AsLaRu$_{2}$Si [I4mm] | PET-MAD-S 1.6 (machine-learned potential) | min. optical phonon freq. at Γ (imag. as negative) 96.44 cm^-1
As$_{2}$In$_{4}$NP [Cm], +3% uniaxial strain along [001], other dimensions held | r²SCAN | min. optical phonon freq. at Γ (imag. as negative) 40.03 cm^-1
TiIr7 [Fm-3m] | GGA-PBEsol | min. optical phonon freq. at Γ (imag. as negative) 104.1 cm^-1
R-niobia [C2/m], +3.6% shear strain between [010] and [001] | GGA-PBEsol | min. optical phonon freq. at Γ (imag. as negative) 118.7 cm^-1 | average ε$_{∞}$ 5.250 | isotropically averaged refractive index n(λ → ∞) 2.291 [lab value: unstrained Nb2O5 (B, C2/c): refractive index 2.64 (at 632.8 nm)]
Au$_{2}$Pt$_{3}$ [R$\bar{3}$m], +3% shear strain between [11-20] and [0001] | MACE-MPA-0 (machine-learned potential) | min. optical phonon freq. at Γ (imag. as negative) 29.49 cm^-1
PbS$_{4}$Zn$_{3}$ [P$\bar{4}$3m] | optB88-vdW (remark: doubtful: the pseudopotential, basis or grid may have caused an error) | min. optical phonon freq. at Γ (imag. as negative) -178.4 cm^-1
MgMo$_{2}$O$_{4}$ [Fd$\bar{3}$m], at 12 GPa | r²SCAN | min. optical phonon freq. at Γ (imag. as negative) -544.0 cm^-1
Ga4CN2O [I-42m] | r²SCAN | min. optical phonon freq. at Γ (imag. as negative) 170.2 cm^-1 | average ε$_{∞}$ 5.784 | isotropically averaged refractive index n(λ → ∞) 2.405 | refractive index difference n$_{e}$ − n$_{o}$ -0.002
B$_{2}$CoFe [Imm2] | GGA-PBEsol | min. optical phonon freq. at Γ (imag. as negative) 238.8 cm^-1
tetragonal platinous sulfide, -4.5% biaxial strain in the (100) plane | GFN1-xTB (tight binding) | min. optical phonon freq. at Γ (imag. as negative) 73.87 cm^-1
Ni$_{4}$RuTa [F$\bar{4}$3m] | MACE-MPA-0 (machine-learned potential) | min. optical phonon freq. at Γ (imag. as negative) 94.31 cm^-1
CoKO$_{2}$ [P4/nmm], +2% biaxial strain in the (001) plane, other dimensions held | HSE (remark: not the ground state) | min. optical phonon freq. at Γ (imag. as negative) 101.7 cm^-1
In$_{3}$Sb$_{2}$Se$_{6}$Y [Cm] | HSE | min. optical phonon freq. at Γ (imag. as negative) 32.67 cm^-1
AlIn$_{2}$N$_{4}$Sc [Cmmm], at 3 GPa | GGA-PBEsol | min. optical phonon freq. at Γ (imag. as negative) 114.9 cm^-1
As$_{2}$BrCClSr$_{2}$ [Cm] | r²SCAN | min. optical phonon freq. at Γ (imag. as negative) 37.36 cm^-1
IrCo7 [Fm-3m] | r²SCAN | min. optical phonon freq. at Γ (imag. as negative) 110.2 cm^-1
cadmium(II) sulfide (CdS) [R3m] | r²SCAN+D4 | min. optical phonon freq. at Γ (imag. as negative) 37.57 cm^-1 | average ε$_{∞}$ 5.426 | isotropically averaged refractive index n(λ → ∞) 2.329 [lab value: CdS (P63mc): electronic permittivity 5.26, refractive index 2.5 (average index)]
PTiW [Pmmn] | MACE-MPA-0 (machine-learned potential) | min. optical phonon freq. at Γ (imag. as negative) 74.37 cm^-1
Hf$_{2}$Mo [Cmcm] | MACE-MPA-0 (machine-learned potential) | min. optical phonon freq. at Γ (imag. as negative) 71.91 cm^-1
SeTeTi [P$\bar{3}$m1] | rVV10 | min. optical phonon freq. at Γ (imag. as negative) 23.14 cm^-1
Au2ZnGeTe4 [I-42m] | MACE-MPA-0 (machine-learned potential) | min. optical phonon freq. at Γ (imag. as negative) 24.95 cm^-1
V2B3 [Cmcm], +1% biaxial strain in the (001) plane | MACE-MPA-0 (machine-learned potential) | min. optical phonon freq. at Γ (imag. as negative) 163.0 cm^-1
LaScSe$_{2}$ [R3m] | GGA-PBEsol | min. optical phonon freq. at Γ (imag. as negative) 122.8 cm^-1 | phonon-limited in-plane resistivity ρ$_{ab}$ at 300 K 27.87 uOhm cm | phonon-limited electrical resistivity ρ$_{c}$ at 300 K 55.45 uOhm cm | electron-phonon coupling constant λ 0.184 | electronic mean free path ℓ at 300 K 10.46 nm
CoN$_{2}$Ti$_{4}$Zn [Amm2], +2.4% biaxial strain in the (010) plane | r²SCAN | min. optical phonon freq. at Γ (imag. as negative) -58.08 cm^-1
TiZn$_{4}$Zr [Pmmm] | GGA-PBEsol | min. optical phonon freq. at Γ (imag. as negative) 94.07 cm^-1
CdHg$_{4}$Te$_{5}$ [I$\bar{4}$] | Stillinger-Weber (force field) | min. optical phonon freq. at Γ (imag. as negative) 52.14 cm^-1
BHf$_{5}$N$_{4}$ [I4/m] | r²SCAN | min. optical phonon freq. at Γ (imag. as negative) 124.2 cm^-1
Fe2Pd4CuPt [Cmmm], at 4 GPa | r²SCAN | min. optical phonon freq. at Γ (imag. as negative) 45.58 cm^-1
Mg$_{6}$O$_{3}$SSe$_{2}$ [P1], at 3 GPa | r²SCAN | min. optical phonon freq. at Γ (imag. as negative) 75.28 cm^-1 | average ε$_{∞}$ 4.240 | isotropically averaged refractive index n(λ → ∞) 2.059
ilmenite NiTiO3 [R-3], +4.5% uniaxial strain along [1-100] | HSE (remark: not the ground state) | min. optical phonon freq. at Γ (imag. as negative) 179.7 cm^-1
SrCaZnGa [F-43m] | SevenNet-0 (machine-learned potential) | min. optical phonon freq. at Γ (imag. as negative) 50.16 cm^-1
As$_{2}$Li$_{2}$MgZn [P$\bar{4}$m2] | HSE | min. optical phonon freq. at Γ (imag. as negative) 105.6 cm^-1